1. Rh$_{2}$Cu$_{3}$ (space group I4/mmm, no. 139), at a pressure of 4 GPa: r²SCAN+D3(BJ)-ATM density of states N(E) averaged over approximately E$_{F}$ ± 0.2 eV 0.852 states/eV per atom, spin polarization near E$_{F}$ -43.90 %, max. atomic spin moment m$_{s}$ 0.736 μB
2. Hf$_{2}$Pt$_{2}$ZnHg (space group C2/m, no. 12): DFT-PBEsol density of states N(E) averaged over approximately E$_{F}$ ± 0.2 eV 0.383 states/eV per atom, Hill-averaged shear modulus G$_{H}$ 61.91 GPa, Young's modulus (Voigt–Reuss–Hill average) 165.8 GPa, Poisson's ratio (Hill) 0.339, v$_{L}$ (polycrystal) 3.995 km/s, polycrystalline transverse sound velocity 1.970 km/s
3. CaLa$_{2}$Cu (space group P4mm, no. 99): SCAN density of states N(E) averaged over approximately E$_{F}$ ± 0.2 eV 1.115 states/eV per atom, mean Fermi speed 2.808 10⁵ m/s
4. NiInSn (space group I4/mmm), on the lattice of NiAuSn: DFT-PBEsol density of states N(E) averaged over approximately E$_{F}$ ± 0.2 eV 0.350 states/eV per atom
5. Mn$_{5}$Al (space group P4/mmm, no. 123): DFT-r2SCAN (remark: doubtful) density of states N(E) averaged over approximately E$_{F}$ ± 0.2 eV 0.454 states/eV per atom, spin polarization near E$_{F}$ 63.77 %, max. atomic spin moment m$_{s}$ 3.720 μB
6. GaAl$_{3}$N$_{3}$As (space group Amm2, no. 38), keeping the GaAl$_{3}$N$_{3}$P lattice: DFT-PBEsol density of states N(E) averaged over approximately E$_{F}$ ± 0.2 eV 0.092 states/eV per atom
7. HfNb$_{2}$Mo$_{3}$ (space group Cmmm, no. 65): DFT-HSE06 density of states N(E) averaged over approximately E$_{F}$ ± 0.2 eV 0.839 states/eV per atom
8. InSnCu4 (space group F-43m): MS0 density of states N(E) averaged over approximately E$_{F}$ ± 0.2 eV 0.235 states/eV per atom
9. ZrMoZn$_{4}$ (space group F$\bar{4}$3m, no. 216), +1% (111) biaxial strain: HSEsol density of states N(E) averaged over approximately E$_{F}$ ± 0.2 eV 0.319 states/eV per atom, strain energy per atom 2.750 meV per atom, average in-plane normal stress (+ tensile, − compressive) 2.910 GPa
10. Sc$_{3}$ZnAl$_{3}$Ge$_{2}$ (space group P$\bar{6}$2m, no. 189): DFT-r2SCAN density of states N(E) averaged over approximately E$_{F}$ ± 0.2 eV 0.450 states/eV per atom
11. Si3C (space group P3m1), at 10 GPa: GFN1-xTB (tight binding) density of states N(E) averaged over approximately E$_{F}$ ± 0.2 eV 0.139 states/eV per atom
12. BaRh$_{2}$GaAs (space group I4mm, no. 107), -0.5% (100) biaxial strain: optB88-vdW density of states N(E) averaged over approximately E$_{F}$ ± 0.2 eV 0.322 states/eV per atom, strain energy per atom 0.383 meV per atom, average in-plane normal stress (+ tensile, − compressive) -0.553 GPa
13. PtRh (space group P-6m2): optB88-vdW density of states N(E) averaged over approximately E$_{F}$ ± 0.2 eV 2.214 states/eV per atom, mean Fermi speed 2.829 10⁵ m/s
14. Ta$_{3}$ZrW$_{2}$ (space group P4/mmm, no. 123): vdW-DF3-opt1 density of states N(E) averaged over approximately E$_{F}$ ± 0.2 eV 0.973 states/eV per atom
15. Hf$_{3}$Si$_{2}$ (space group P4/mbm, no. 127), -3% biaxial (110) strain at constant perpendicular cell length: DFT-r2SCAN density of states N(E) averaged over approximately E$_{F}$ ± 0.2 eV 0.628 states/eV per atom, strain energy per atom 37.50 meV per atom, average in-plane normal stress (+ tensile, − compressive) -11.89 GPa
16. hexagonal tantalum diboride, -1.2% (10$\bar{1}$0) biaxial strain: DFT-HSE06 density of states N(E) averaged over approximately E$_{F}$ ± 0.2 eV 0.269 states/eV per atom, mean Fermi speed 10.61 10⁵ m/s, strain energy per atom 5.776 meV per atom, average in-plane normal stress (+ tensile, − compressive) -8.820 GPa
17. ZrHfGe$_{2}$Sb$_{2}$ (space group P4mm, no. 99), keeping the ZrNbGe$_{2}$Sb$_{2}$ lattice: DFT-PBEsol density of states N(E) averaged over approximately E$_{F}$ ± 0.2 eV 0.323 states/eV per atom, direction-averaged Drude plasma frequency 4.524 eV, in-plane Drude plasma frequency 5.255 eV, orientationally averaged ρλ figure of merit 17.82 10⁻¹⁶ Ω m², bulk resistivity × MFP, basal plane 13.23 10⁻¹⁶ Ω m²
18. Mg$_{4}$Rh$_{3}$Ni (space group R$\bar{3}$m, no. 166): BEEF-vdW density of states N(E) averaged over approximately E$_{F}$ ± 0.2 eV 0.527 states/eV per atom
19. BaLaTe$_{2}$ (space group R$\bar{3}$m, no. 166): HISS+SOC density of states N(E) averaged over approximately E$_{F}$ ± 0.2 eV 0.422 states/eV per atom, mean Fermi speed 6.131 10⁵ m/s
20. WPt$_{3}$ (space group P4/mmm, no. 123): DFT (LDA) density of states N(E) averaged over approximately E$_{F}$ ± 0.2 eV 0.721 states/eV per atom, mean Fermi speed 5.431 10⁵ m/s
21. AgAs (space group P$\bar{3}$m1, no. 164): rev-vdW-DF2 density of states N(E) averaged over approximately E$_{F}$ ± 0.2 eV 0.394 states/eV per atom, mean Fermi speed 7.109 10⁵ m/s
22. Sc$_{4}$CB (space group P2/m, no. 10): DFT-PBEsol density of states N(E) averaged over approximately E$_{F}$ ± 0.2 eV 1.054 states/eV per atom, direction-averaged Drude plasma frequency 2.567 eV, orientationally averaged ρλ figure of merit 16.01 10⁻¹⁶ Ω m²
23. PtAlSi (space group P4/nmm, no. 129): optB86b-vdW density of states N(E) averaged over approximately E$_{F}$ ± 0.2 eV 0.381 states/eV per atom
24. BaCaCu (space group I4mm, no. 107): PBEsol+SOC density of states N(E) averaged over approximately E$_{F}$ ± 0.2 eV 1.054 states/eV per atom, mean Fermi speed 3.322 10⁵ m/s